Computed values

compound & space group & case & functional & remark & result \\
\hline
the aqueous cleavage of the Zn-O bond of Zn(OH)(H2O)2-OZn(OH)(H2O)2 (a cluster model of an oxide of In, Ga, Zn or Sn, such as IGZO or ITO) by oxalic acid & - & 3 further explicit waters, etchant at 1 mol/L, a path on which the metal first binds the new group & ωB97M-V/C-PCM//B3LYP-D4 & this method missed its lab check; the change with temperature is unreliable; the metal has fewer neighbors than in many solids, so may react far more easily than its film; the metal may hold too few waters; ωB97M-V's barriers on metals are below measured ones; forms with a further bridge, which can be much lower, were left out & common logarithm of the transition-state theory (TST) rate per bond per second in 1 molar etchant at 80 °C 6.5 \\
amorphous Al2O3 with 7.2 OH per nm² & - & C atom (bonded to 3 H and C; one of 4 alike) of intact adsorbed Si(OEt)4, coverage 0.45 per nm² & r2SCAN ΔSCF on r2SCAN+rVV10 geometries & not checked against measurements; one small patch, and a learned potential made the glass; the surface is metastable, as it has a lower form & C 1s binding energy shift vs. C bonded to 3 H and C in gas-phase TEOS 0.08 eV; initial-state part of the C 1s shift (relative to C bonded to 3 H and C in gaseous Si(OEt)4) 0.77 eV; final-state (screening) part of the C 1s shift (relative to C bonded to 3 H and C in gaseous Si(OEt)4) -0.69 eV \\
Zn4SeS3 & P-43m & Cl on Se's site, an ordered alloy, with the pure elements as reservoirs & HSE & not checked against measurements & defect formation energy at mid-gap -0.09 eV; preferred defect charge q with the electron chemical potential at mid-gap 1 e; E_form at the VBM (q = +1) -1.61 eV \\
otherwise unpassivated InN(101̄0) surface & - & reaction Ga(CH3)2* + H* → GaCH3* + CH4(g) (elimination from an adsorbed fragment; the group's CH3 leaves with the other site's H) at two bonded surface atoms (In-H and N-Ga(CH3)2), 1.61 nm² cell & rev-vdW-DF2//r2SCAN+rVV10 & not checked against measurements; a carrier lies partly on the slab's underside; the surface rearranged as it relaxed & activation barrier 1.59 eV; E_a,rev (from adsorbed products) 1.78 eV \\